Computed values

crystal & symmetry & system & theory & remark & result \\
\hline
3C-SiC & F-43m & interstitial Ni, neutral & HSE06 (partly with r²SCAN force constants) + T-matrix & not checked against measurements & resonance frequency for phonon scattering 4.9 THz \\
single gas-phase pair of neutral Ca and Zn atoms & - & lowest-energy electronic solution found, vs. two non-interacting atoms & scalar-relativistic r²SCAN & not checked against measurements & interatomic potential at 0.5 Å 1115.9 eV; interatomic potential at 0.6 Å 587.1 eV; interatomic potential at 0.7 Å 334.2 eV; interatomic potential at 0.8 Å 204.8 eV; interatomic potential at 0.9 Å 131.6 eV; interatomic potential at 1 Å 86.40 eV \\
amorphous phase of In-Ga-Zn-O with 1:3:6 cation stoichiometry & - & Zn atom (bonded to 4 O at 1.92 to 1.99 Å), defect-free, melt-quenched sample 1 & r2SCAN & such values missed their lab check; a learned potential made the glass & ⁶⁷Zn quadrupole coupling constant (C_Q) 25.2 MHz; EFG tensor asymmetry 0.12 \\
reaction HBr* → Br* + H* on Mo/N-terminated β-Mo2N(001) & - & - & r²SCAN+rVV10//rev-vdW-DF2 & not checked against measurements & ΔE of reaction with adsorbates at infinite separation -2.33 eV \\
SiI₂/TaSi₂(10-12) (Si-terminated) & - & - & rev-vdW-DF2 & this method missed its lab check on binding energies; some starts fell apart, so it may be short-lived & G_ads (harmonic), 10 Pa, 200 °C -0.91 eV; G_ads (harmonic), 10 Pa, 300 °C -0.65 eV; G_ads (harmonic), 10 Pa, 400 °C -0.38 eV \\
orthorhombic RhSi (rhodium monosilicide) & Pnma, no. 62 & diffusion of interstitial H, rate-limiting transition state for 3D diffusion, H with 1 Rh and 1 Si neighbors & r2SCAN & rough, from a coarse k-mesh & defect relaxation volume 3.0 Å3 \\
methyl-terminated OSG (SiCOH) with Me/Si = 1.0 (Si₂₂C₂₂O₃₃H₆₆ cell) & - & one CO2 molecule, single-cell bottleneck, center-to-nearest-atom distance 1.48 Å in the pristine glass, closest approach 2.48 Å between O and H & r²SCAN+rVV10 & not checked against measurements; the glass is a bond-switching model & percolation barrier for permeation through the glass, measured from the free gas 0.03 eV; ETS − E_min for diffusion (TS: highest point of the easiest path through the glass, min: lowest-energy site) 0.42 eV; ZPE correction to the activation energy of permeation 0.03 eV \\
Al5W & P6322 & W on Al's site, the 2b Al site & r²SCAN + dilute-defect thermodynamics & not checked against measurements & effective defect formation energy in the stoichiometric compound at low temperature 1.64 eV \\
Al₂O₃/SiO₂/Si(001) & - & Al atom (bonded to 5 O at 1.77 to 2.05 Å; 3.2 Å into the amorphous Al2O3 from the SiO2/Al2O3 interface nearest the channel's lower face) in a stack & PBEsol ΔSCF on HSE06 geometries & atoms' shifts narrowly missed their lab check; one small model of the interface; a final state kept from drawing electrons into an empty level; the frozen core made Al's shifts 12% off in test molecules & Al 2p core-level shift with respect to the mean binding energy in the a-Al₂O₃ interior 0.41 eV; initial-state Al 2p core-level shift with respect to the average line position inside the a-Al₂O₃ 0.44 eV; Al 2p final-state shift vs. the mean BE inside the a-Al₂O₃ layer -0.03 eV \\
decomposition of surface-bound SiHCl to surface-bound SiCl and hydrogen adatom on Mo(110) & - & - & harmonic transition-state theory on RPBE//rev-vdW-DF2 & - & log10(kf/s⁻¹) at 200 °C 11.8; log10(kf/s⁻¹) at 300 °C 12.0; log10(kf/s⁻¹) at 400 °C 12.1; base-10 logarithm of the per-site reverse rate constant in s⁻¹ at 300 °C and unit coverages 8.3 \\
gaseous ZrClI & - & name: chloroiodozirconium & PBE0-D3(BJ)//ωB97X-D3(BJ) & the singlet is spin-contaminated, so the true gap is probably about twice this & triplet-to-singlet electronic energy change 0.17 eV \\
orthorhombic Si₂N₂O (disilicon dinitride oxide) & Cmc2₁, no. 36 & N-site vacancy (VN), charge +2, spin 1/2, about C1 symmetry, nucleus: N with 3 Si at 1.69 to 1.74 Å, 1.69 Å from the atom with the most spin & HSE06 & this charge is never the stable one & ¹⁴N Fermi contact hyperfine constant 12.6 MHz; dipolar hyperfine coupling T of ¹⁴N (A∥ = A_iso + 2T) 2.98 MHz; ¹⁴N NQCC -2.22 MHz; asymmetry parameter of the electric-field-gradient (EFG) tensor 0.26; integrated spin magnetization in the atom's Voronoi volume 0.054 electrons; s contribution to the site's PAW-sphere spin magnetisation 0.005 electrons \\
amorphous In-Ga-Zn oxide (In:Ga:Zn = 5:1:6) & - & O atom (neighbours Zn at 1.90 Å (which has 4 O), Zn at 1.96 Å (4 O), Zn at 1.98 Å (5 O), Zn at 2.03 Å (4 O)), defect-free, quenched sample 2, 1 eV broadening, energy scale calibrated to ZnO's measured peak & r²SCAN with half a core hole & not checked against measurements; a learned potential made the glass & O K-edge XAS peak cross-section (1st of 3 peaks) 1.12 Mb; oxygen K-edge photoabsorption cross section at peak 2 of 3 1.15 Mb; O K-edge XANES peak cross-section (peak 3 of 3) 0.62 Mb \\
SiH3OC(CH3)(CHC(CH3)(O)) adsorbed on Sc/Si-terminated ScSi(010) (axes c < a < b) & - & - & detailed balance with unit sticking on optB88-vdW//rev-vdW-DF2 & the same calculation in rev-vdW-DF2 missed its lab check on binding energies; the program warned about an electronic state; a lower, chelated state may have been missed & log10 of the rate constant for desorption in s⁻¹ at 200 °C -18.9; log10 of the rate constant for desorption in s⁻¹ at 300 °C -12.1; log10 of the rate constant for desorption in s⁻¹ at 400 °C -7.3 \\
acetone adsorbed on bare CoSi2(111), ending in a Si-Co-Si trilayer & - & 0.91 intact molecules per nm² & r²SCAN+rVV10 & a bond of the surface opens & net Bader charge of the adsorbate -1.40 e; Δφ upon adsorption -0.50 eV \\
alpha-quartz SiO2 & P3221 & Y on Si's site, charge -1, atom: Si with 4 O at 1.57 to 1.64 Å, 3.3 Å from the defect & PBEsol ΔSCF on r²SCAN geometries & such values missed their lab check; the frozen core may make Si's shifts 10 to 20% too large & binding-energy shift of the Si 2p photoemission peak from its position in the defect-free material -1.55 eV \\
bare noncrystalline Al₂O₃ & - & bis(ethylcyclopentadienyl)ruthenium adsorbed on a full inhibitor layer of (dimethylamino)trimethylsilane (bound by SiMe3(NMe2) → SiC4H12N* + CH3*; 0.9 per nm²), lateral cell area: 1.11 nm² & r²SCAN+rVV10 & one patch of a glass that a learned potential made & shortest distance from the molecule's H to the surface's Al 2.98 Å; Δz of the precursor's Ru from the undisturbed layer's top heavy atom, positive above it 0.6 Å; net Bader charge of the adsorbed molecule -0.02 e \\
F-terminated m-HfO₂(-111) (18.3 F nm⁻²) & - & O atom (bonded to H and C, and to Hf of the surface; donating an H bond to F) of intact adsorbed EtOH, at a coverage of 0.76/nm² & PBEsol ΔSCF on r²SCAN+rVV10 geometries & not checked against measurements; the surface is metastable, as it has a lower form; a bond of the surface opens & core-level O 1s binding-energy shift (relative to O bonded to H and C in gaseous EtOH) 0.90 eV \\
ZnCl₂ on an a-InGaZnO₄ surface with an OH density of 6.9 nm⁻² & - & 0.86 intact molecules per nm² & r²SCAN+rVV10 & one small patch, and a learned potential made the glass; the surface is metastable, as it has a lower form; a bond of the surface opens & shortest Cl(adsorbate)-Zn(surface) bond length 2.38 Å; shortest Zn(adsorbate)-O(surface) bond length 1.93 Å; smallest H-acceptor separation among surface-donated O-H···Cl hydrogen bonds 2.11 Å; largest Δr(Zn–Cl) upon adsorption 0.218 Å \\
gaseous SiI2 & - & - & PBE0-D3(BJ) & - & dipole moment of the molecule, μ 0.63 D; E_HOMO -7.15 eV; calculated E_LUMO − E_HOMO 3.88 eV; ZPE 4.7 kJ mol⁻¹; absolute entropy at 298 K (standard state) 320 J/(mol K); harmonic frequency of the mode with the highest IR intensity 347 1/cm \\
gaseous zirconium tetrafluoride (ZrF4) & - & Zr atom (bonded to 4 F), free gas-phase molecule & r²SCAN ΔSCF on r²SCAN+rVV10 geometries & its lab check passed, but lacked some of these elements; less sure for a transition metal in a compound & Zr 3d5/2 core-level shift with respect to Zr bound to 4 Cl atoms in gaseous ZrCl₄ 1.30 eV; Zr 3d5/2 CLS in the initial-state approximation, relative to Zr bonded to 4 Cl in an isolated ZrCl₄ molecule -0.27 eV; screening contribution to the Zr 3d5/2 binding energy shift with respect to Zr bound to 4 Cl atoms in gaseous ZrCl₄ 1.57 eV \\
ZrO₂ in the tetragonal P42/nmc phase with 6.25% germanium substitution on the cation sublattice & - & stress-free, Zr₃₀Ge₂O₆₄ SQS supercell, one configuration & LDA & not checked against measurements & short lattice constant of the pseudocubic cell 5.019 Å; intermediate axis length of the pseudocubic unit cell 5.041 Å; maximum pseudocubic lattice parameter 5.093 Å \\
amorphous In-Ga-Zn oxide (In:Ga:Zn = 4:2:3) & - & O atom (bonded to 2 In and 2 Zn; 2.46 Å from the defect) at an O vacancy holding one H (charge -1; as H on metal; the missing O was bonded to 2 In and 1 Zn; nearest metals In at 1.7 Å, In at 2.1 Å, Zn at 2.1 Å, In at 3.4 Å and In at 3.5 Å) & HSE06 on r²SCAN geometries & such values missed their lab check; a learned potential made the glass; metals trap two of the electrons, and in HSE06 such forms are almost never as stable as charge +1 & C_Q (e²qQ/h) of ¹⁷O 3.14 MHz \\
conversion of adsorbed Al(C₂H₅)₃F and adsorbed RuF₄ into adsorbed Al(C₂H₅)₂F and adsorbed Ru(C₂H₅)F₄ on Al-terminated RuAl(100) & - & - & harmonic transition-state theory on optB88-vdW//rev-vdW-DF2 & the same calculation in rev-vdW-DF2 missed its lab check on barriers; the barrier may be too low, as DFT didn't follow the whole path & base-10 logarithm of the per-site forward rate constant in s⁻¹ at 200 °C and unit coverages -0.2; base-10 logarithm of the per-site forward rate constant in s⁻¹ at 300 °C and unit coverages 2.2; base-10 logarithm of the per-site forward rate constant in s⁻¹ at 400 °C and unit coverages 3.8; base-10 logarithm of the per-site reverse rate constant in s⁻¹ at 300 °C and unit coverages 2.7 \\
gas-phase reaction RuI3 + NH3 → RuI2(NH2) + HI & - & - & ωB97M-V//PBE0-D3(BJ) & not checked against measurements; the products need a change of spin; the barrier from the reactants' complex may be much higher & single-step enthalpy of the transition state relative to separated reactants at 298 K 75.3 kJ mol⁻¹; Gibbs free energy of activation at 298 K and 1 bar (one step, relative to separated reactants) 115 kJ mol⁻¹; Gibbs free energy of activation at 500 K and 1 bar (one step, relative to separated reactants) 143 kJ mol⁻¹; Gibbs free energy of activation at 700 K and 1 bar (one step, relative to separated reactants) 169 kJ mol⁻¹ \\
layered hexagonal (held flat) Al0.75Sc0.25N with Mg on 4.17% of the cation sites and O on 4.17% of the anion sites & - & stress-free, one quasi-random Al34Sc12Mg2N46O2 cell & r²SCAN+rVV10 & not checked against measurements & lattice parameter a 3.398 Å; c-axis lattice parameter 4.267 Å \\
acetic acid adsorbed on bare anatase TiO2(101) & - & coverage 0.86 per nm², intact & RPA+rSE@PBEsol//r²SCAN+rVV10 & this method missed its lab check & adsorption energy E_ads (negative = exothermic) -1.49 eV \\
gaseous POCl3 & - & name: phosphoryl chloride & ωB97M-V//ωB97X-D3(BJ) & - & contribution of oxygen 2p atomic orbitals to the molecular orbital that loses an electron on vertical ionization 63 %; contribution of chlorine 3p atomic orbitals to the molecular orbital that loses an electron on vertical ionization 34 %; r_rms of the orbital vacated on vertical ionisation 1.7 Å \\
amorphous oxide of In and Zn in the atomic ratio 1:1 & - & O atom (bonded to 3 In and 1 Zn; 3.12 Å from the defect) at an O vacancy (charge 0; the missing O was bonded to 2 In and 1 Zn; nearest metals In at 1.7 Å, Zn at 1.7 Å, In at 1.8 Å, Zn at 3.4 Å and Zn at 3.5 Å) & r2SCAN & such values missed their lab check; a learned potential made the glass; the sign means little, as η is near 1 & C_Q (e²qQ/h) of ¹⁷O -2.16 MHz; EFG tensor asymmetry 0.96 \\
bare (001) face of TiSi₂ in the C54 structure (Strukturbericht notation) & - & tetrakis(dimethylamido)hafnium adsorbed on a full inhibitor layer of butanethiol (bound by BuSH → C4H9S* + H*; 5.1 per nm²), surface cell area 1.57 nm², p = 10 Pa & transition-state theory on rev-vdW-DF2//r²SCAN+rVV10 & not checked against measurements; the slab has a lower form; with estimated vibrations & log10 of the equilibrium fractional coverage by the intact molecule at 250 °C, ignoring reactions -11.5 \\
nitrogen adatom layer on the aluminum-terminated NiAl(100) surface & - & simulation cell of 1.0 nm² in the surface plane & harmonic free energies on RPBE//rev-vdW-DF2 & not checked against measurements; rough, and ignores reactions; a lower bound, as no denser layer was counted & coverage in equilibrium with 10 Pa of N₂ at 200 °C 12.1 per nm²; coverage in equilibrium with 10 Pa of N₂ at 300 °C 12.1 per nm²; coverage in equilibrium with 10 Pa of N₂ at 400 °C 10.0 per nm² \\
single gas-phase pair of neutral Na and K atoms & - & lowest-energy electronic solution found, vs. two non-interacting atoms & scalar-relativistic PBE0 & not checked against measurements & interatomic potential at 0.9 Å 84.98 eV; interatomic potential at 1 Å 60.56 eV; interatomic potential at 1.1 Å 43.24 eV; interatomic potential at 1.2 Å 30.39 eV; interatomic potential at 1.3 Å 21.07 eV; interatomic potential at 1.4 Å 14.52 eV \\